Calculated properties

| Compound | Symmetry | Theory | Remark | Result | experimental value |
|---|---|---|---|---|---|
| manganese gallium arsenide Mn3GaAs | #129 | r2SCAN, from the Fermi surface | - | direction-averaged plasma frequency 2.20 eV | - |
| barium lutetium niobium oxide BaLuNbO5 | #38 | hybrid DFT (HSE06) | - | ΔEf -3.1 eV atom⁻¹ | - |
| BiFeO3 | P213 | r2SCAN+U | - | net magnetic moment μ 0.0 μB/atom | BiFeO3 (perovskite): saturation moment per atom = 0.01 μB (in a saturating field, 5 K, weak ferromagnetism of canted antiferromagnet, epitaxial film, SQUID magnetometry) |
| zinc beryllium nitride ZnBe2N2 | #115 | r2SCANh | - | calculated energy gap 4.2 eV | - |
| LaO(OH) | P21/m | hybrid DFT (HSE06) | - | calculated energy gap 5.4 eV | - |
| MgMn4Ni4Pt | R-3m | DFT (r2SCAN) | - | highest magnetic moment on any atom 3.81 μ_B; net magnetization 1.71 T; abs((N_↑ − N_↓)/(N_↑ + N_↓)) at EF 21 %; E(lowest non-FM order) − E(FM) 42 meV per magnetic atom | - |
| Y-Os compound YOs | #221 | DFT (r2SCAN) | - | shear modulus 54 GPa; Young modulus 144 GPa | - |
| CaLa4Si3O13 | P63 | DFT (r2SCAN) | - | V/N 14 Å³ per atom | - |
| potassium lanthanum titanium oxide KLaTi2O6 | #146 | DFT (r2SCAN) | - | ΔEf -3.3 eV atom⁻¹ | - |
| potassium copper fluoride KCuF4 | #140 | DFT (r2SCAN) | - | ρ_calc 3.23 g/cc; formation energy with respect to competing phases 44 meV atom⁻¹; cohesive energy per atom 3.53 eV atom⁻¹ | - |
| lithium indium selenide LiInSe2 | #166 | DFT (r2SCAN) | - | net magnetic moment μ 0.0 μB/atom | - |
| Zn3MnO4 | R3m | r2SCAN+U+rVV10 | - | calculated energy gap 0.6 eV | - |
| TmIr3B2 | P6/mmm | DFT (r2SCAN) | 4f levels left out | calculated energy gap 0.0 eV | - |
| GaTaO4 | I41md | r2SCAN+rVV10 | - | net magnetic moment μ 0.0 μB/atom | - |
| BiCd2O2(AsO4) | #36 | DFT (r2SCAN) | - | ρ_calc 7.09 g/cc; formation energy with respect to competing phases -26 meV atom⁻¹; cohesive energy per atom 3.84 eV atom⁻¹ | - |
| zincblende AlP | - | DD-RSH-CAM | - | calculated Eg^dir − Eg (DD-RSH-CAM) 1.82 eV | - |
| niobium ruthenium phosphide NbRuP | #62 | DFT (r2SCAN) | - | ΔEf -0.9 eV atom⁻¹ | - |
| La2Mn2Si2C | #12 | DFT (r2SCAN) | - | ΔEf -0.6 eV atom⁻¹ | - |
| SbSe2Br7 | #11 | hybrid DFT (HSE06) | - | calculated energy gap 1.1 eV | - |
| FeSbSe | P21/c | DFT (r2SCAN) | - | bulk elastic modulus 118 GPa | - |
| silver copper sulfide AgCuS | #36 | DFT (r2SCAN) | - | ΔEf -0.2 eV atom⁻¹ | - |
| ZrTe4Cl4 | Cm | r2SCAN+D4 | - | ΔEf -1.1 eV atom⁻¹ | - |
| sodium copper zirconium fluoride NaCuZr2F11 | #2 | DFT (r2SCAN) | - | ΔEf -3.5 eV atom⁻¹ | - |
| LaNbO4 | I41/a | r2SCAN+rVV10 | - | net magnetic moment μ 0.0 μB/atom | - |